[ωB97M-V/SMD//B3LYP-D4] the aqueous oxidation of the Ge-Ge bond of Ge(GeH3)2(OH)-GeH3 (a cluster model of germanium) by peracetic acid, 3 further explicit waters, etchant at 1 mol/L, one-step oxidation (remark: this method missed its lab check): electronic energy of the transition state relative to the separated reactants (2 Ge-O bonds form, Ge-Ge breaks, O-O breaks and H transfer) = 60.6 kJ/mol
[ωB97M-V/SMD//B3LYP-D4] the aqueous oxidation of the Ge-Ge bond of Ge(GeH3)2(OH)-GeH3 (a cluster model of germanium) by H2O2, 3 further explicit waters, etchant at 1 mol/L, one-step oxidation (remark: this method missed its lab check): electronic energy of the transition state relative to the separated reactants (2 Ge-O bonds form, Ge-Ge breaks and O-O breaks) = 96.0 kJ/mol
[ωB97M-V/SMD//B3LYP-D4] aqueous hydrolysis by water of the Hf-O bond in the hafnium silicate cluster model HfF3-OSi(OH)3, 3 further explicit waters, in pure water, hydrolysis (remark: this method missed its lab check; includes the metal's uptake of water; the metal may hold too few waters; forms with a further bridge, which can be much lower, were left out): electronic energy change from isolated reactants to the transition state for hafnium–oxygen bond cleavage = -96.6 kJ/mol
[ωB97M-V/SMD//B3LYP-D4] oxidation of GeH3-H at the Ge-H bond by aqueous H2O2 in the presence of HCl, 3 further explicit waters, etchant at 1 mol/L, its parts already together, one-step oxidation (remark: this method missed its lab check; probably too high, as this functional overestimates saddles with a long O-O bond): electronic energy of the transition state relative to the separated reactants (Ge-O forms, H-O forms, Ge-H breaks and O-O breaks) = 101.5 kJ/mol